Calculated properties

formula, symmetry, case, functional, remark, E_vac − E_F [eV]
ZrTiPd, P4/nmm, "(100) surface, 7.9 Å film", PBEsol, -, 3.8
(100)-oriented UIr2Ge2 surface, "P4/nmm, tetragonal", t_film = 6.2 Å, r2SCAN, not the ground state, 4.2
(10-10)-oriented Mg4Rh2Ag3 surface, "P-3m1, trigonal", t_film = 7.7 Å, LDA, -, 3.8
(0001)-oriented Ca4Pt2Pd surface, "R-3m, rhombohedral", t_film = 7.9 Å, PBEsol, -, 2.5
MgRh2In, Fm-3m, "(110) surface, 8.9 Å film", PBEsol, -, 4.4
(110)-oriented Ba3Mg4La surface, "P4/mmm, tetragonal", t_film = 8.8 Å, r2SCAN, -, 2.7
(001)-oriented ZrTa5Mo6 surface, "Immm, orthorhombic", t_film = 20.4 Å, r2SCAN+D3(BJ)+SOC, -, 4.7
YSi2 (yttrium disilicide), -, "slab model of the (10-11) surface, approximately 8 Å thick, with Ge on the outermost Si sites", r2SCAN, -, 4.0
(110)-oriented Mn2Au3Al surface, "P4mm, tetragonal", t_film = 7.1 Å, optB88-vdW, -, 4.7
TaO (tantalum monoxide), "Pm-3m, cubic", "(110) surface, t_film = 15.8 Å", HSE06, -, 3.2
BaPtAl2, Cmcm, "(001) surface, 3.7 Å film", PBEsol, -, 3.3
(001)-oriented CeRu4Sn6 surface, "I-42m, tetragonal", t_film = 14.6 Å, HSE06, doubtful, 4.7
Fe3Co2, I4/mmm, "(001) surface, 7.0 Å film", PBEsol, -, 4.1
(10-10)-oriented GdCd3 surface, "P63/mmc, hexagonal", t_film = 11.4 Å, r2SCAN, -, 3.4
(110)-oriented MgFe4Rh5 surface, "P4/mmm, tetragonal", t_film = 4.2 Å, PBEsol, -, 4.7
NiSnBi, -, "(11-20) film, about 8 Å thick (on the ordered crystal's own axes), with In for the outermost Sn", HISS, -, 4.6